Al₂BiLuO₆ in P4/mmm
functional: GGA-PBE
remark: doubtful: it includes the strain energy of another functional's geometry
heat of formation: -2.6 eV atom⁻¹

GaInSSe in P3m1, +1.5% isotropic strain within the (0001) plane
functional: PBE+D3(BJ)
unit-cell parameter a: 3.875 Å
length of lattice vector c: 15.83 Å
mass density: 4.771 g/cm3
mean nearest-neighbour distance: 2.517 Å
d_min(Se–first shell): 2.509 Å
distance from Se to its farthest first-shell neighbor: 2.622 Å

FeNiLuO₄ in R3m, -2% isotropic strain within the (0001) plane
functional: PET-OMat-S (machine-learned potential)
volume: 12 Å^3/atom

beta-carborundum, uniaxial strain ∥ [001]: -1.5%, transverse dimensions constant
functional: HSE06@PBE
theoretical direct gap E_g,dir: 5.747 eV
observed: unstrained SiC (3C, F-43m): smallest direct gap = 6.0 eV (298 K)

YLuSi2O7 in C2, +1.6% uniaxial strain along [001]
functional: GGA-PBE
theoretical band-gap energy: 4.9 eV

Ni3Cu3Sn2 in R3m, at 6 GPa
functional: r²SCAN
volume: 13 Å^3/atom

BiSb3S6 in R3m
functional: PET-OMAD-S+D3(BJ) (machine-learned potential)
heat of formation: -0.4 eV atom⁻¹

orthorhombic TiLa₂O₅, +1% isotropic strain within the (010) plane
functional: r2SCAN0
theoretical direct gap E_g,dir: 6.350 eV

Al₄NiPt₃ in R3
functional: r²SCAN
remark: without LO-TO splitting
highest optical phonon frequency at Γ: 371 cm^-1

PbMg2SeTe2 in Imm2, -1% uniaxial strain along [010]
functional: BLYP+D3
remark: doubtful
conduction-band effective mass: 0.89 m0

VCoKF₆ in C2/c
functional: PBE+U
unit-cell parameter a: 10.47 Å
lattice parameter b: 10.59 Å
length of lattice vector c: 7.280 Å
β angle of the conventional unit cell: 133.8 °

CuCs₂PBr₆ in P4/mmm
functional: SevenNet-l3i5 (machine-learned potential)
volume: 31 Å^3/atom

InGaS2 in P-3m1, +0.75% biaxial strain in the (0001) plane
functional: PBE+D3(BJ)
lowest optical-branch frequency at the BZ center (negative for an imaginary mode): 20.01 cm^-1

TlAuNBi in R3m, at 3 GPa
functional: PET-OMat-S (machine-learned potential)
volume: 23 Å^3/atom

CdZnSSe in P3m1, -2.4% uniaxial strain along [0001]
functional: GGA-PBEsol
volume: 23 Å^3/atom

AlIn₂P₂As in Imm2, -3% [010] uniaxial strain
functional: GGA-PBEsol
remark: doubtful
total (electronic + ionic) dielectric constant: 13

ScInZn₃O₆ in R3m, +2% [112̄0] uniaxial strain
functional: r²SCAN
harmonic average of the effective mass of holes over crystal directions: 1.307 m0
E_strain: 1.997 meV per atom
uniaxial normal stress (compression negative): 2.584 GPa

rhombohedral TaBiBa₂O₆, +2% isotropic strain within the (0001) plane
functional: GGA-PBE
lattice strain Δd/d_0 of the (0001) planes: -1.702 %

BiSe (bismuth monoselenide) in P6₃mc
functional: PBE+D3(BJ)
heat of formation: 0.0 eV atom⁻¹
observed: BiSe (P-3m1): formation enthalpy = -44 kJ/mol (298.15 K, solution calorimetry)

Zn₂Cd₂Se₃Te in Cm, -4.5% equibiaxial strain in (001), other strain components zero
functional: r²SCAN
average in-plane stress (tensile positive): -6.302 GPa

SnAuNi₂ in P4/mmm
functional: r²SCAN
volume: 14 Å^3/atom

InGaAsSb in R3m, on the lattice of InAlAsSb
functional: vdW-DF-C09
theoretical band-gap energy: 0.0 eV

BiSbSeTe2 in P21/m, +0.8% biaxial strain in the (010) plane
functional: SevenNet-0+D3(BJ) (machine-learned potential)
volume: 31 Å^3/atom

Al₂NP in P3m1
functional: GGA-PBEsol
unit-cell parameter a: 3.458 Å
length of lattice vector c: 5.772 Å
mass density: 2.749 g/cm3
mean nearest-neighbour distance: 2.025 Å

Ga₃InSe₃S in P3m1
functional: r2SCAN+D3(BJ)
theoretical direct gap E_g,dir: 1.234 eV

RbNaH2O2 in Pm, -3% uniaxial strain along [001], other dimensions held
functional: HSE06@PBE
theoretical band-gap energy: 4.4 eV

LiBiTeO6 in Imma
functional: r²SCAN
harmonic average of the effective mass of holes over crystal directions: 3.177 m0

GaTlSSe, 2D sheet
functional: GGA-PBE
remark: doubtful
valence band maximum below the vacuum level: 5.2 eV

TiPb₃O₅ in I4/mcm
functional: LDA+U
volume: 15 Å^3/atom

ordered InP₀.₅As₀.₅ in I4̄2d
functional: GGA-PBE
unit-cell parameter a: 6.072 Å
length of lattice vector c: 12.13 Å
mass density: 4.985 g/cm3
mean nearest-neighbour distance: 2.608 Å
d_min(As–first shell): 2.670 Å
distance from As to its farthest first-shell neighbor: 2.670 Å

PdK₂C₂ in P3̄m1, with the lattice vectors of Rb₂PdC₂
functional: PET-OMAD-S (machine-learned potential)
isotropic shear modulus μ (Hill approximation): 12.97 GPa
Hill-averaged Young's modulus: 33.42 GPa
second-order elastic constant C11: 24.71 GPa
second-order elastic constant C12: 8.44 GPa
second-order elastic constant C13: 5.68 GPa
second-order elastic constant C33: 239.2 GPa

Hg₂LiSi₂ in P4/mbm
functional: MACE-MPA-0 (machine-learned potential)
heat of formation: 0.2 eV atom⁻¹